DFT results

crystal	space group	system	theory	remark	maximum zone-center phonon frequency (no LO-TO splitting) [cm^-1]	measured
V2FeIr3	Cmmm, no. 65	-	PET-OMat-S (machine-learned potential)	without LO-TO splitting	250	-
V2CrCo9	P4/mmm, no. 123	-	DFT-PBEsol	without LO-TO splitting	310	-
C6H14N4O4Te2	P-1, no. 2	at a pressure of 1 GPa	r²SCAN+D3(BJ)	without LO-TO splitting	3542	-
YTaO4	P-4m2, no. 115	at a pressure of 7.5 GPa	DFT-PBEsol	without LO-TO splitting	695	YTaO4 (M fergusonite (monoclinic)) at ambient pressure: highest zone-centre phonon = 825 cm⁻¹ (Raman-active modes only, Raman spectroscopy)
V2RhNi	P4/mmm, no. 123	-	hybrid DFT (HSE06)	without LO-TO splitting	291	-
ordered Ba1.5Sr0.5GeO4	Amm2, no. 38	-	MACE-MPA-0 (machine-learned potential)	without LO-TO splitting	608	-
Ir4Cu3Al	I4/mmm, no. 139	-	DFT-PBEsol	without LO-TO splitting	338	-
Mg4Sn2S3Se3	Cm	-	DFT-PBEsol	without LO-TO splitting	293	-
SiTe3	P4/mmm, no. 123	-	DFT-PBEsol	without LO-TO splitting	173	-
MgZrPdZn	F-43m	-	DFT-PBEsol	without LO-TO splitting	264	-
LiSb3O8	C2/m, no. 12	-	SevenNet-0 (machine-learned potential)	without LO-TO splitting	804	-
Cu8Ge	I4/mmm, no. 139	-	PET-OMat-S (machine-learned potential)	without LO-TO splitting	206	-
MoPdSi	Pnma, no. 62	-	MACE-MPA-0 (machine-learned potential)	doubtful: it relaxed to a cell whose proportions differ from the given one's by over 8%; without LO-TO splitting	331	-
MnCoZrSi2	I-4m2, no. 119	-	DFT (r2SCAN)	doubtful; without LO-TO splitting	491	-
TiZnPb2	P4/mmm	-	hybrid DFT (HSE06)	without LO-TO splitting	168	-
C31H16Br2N9	P-1, no. 2	at a pressure of 3 GPa	r²SCAN+D3(BJ)	without LO-TO splitting	3324	-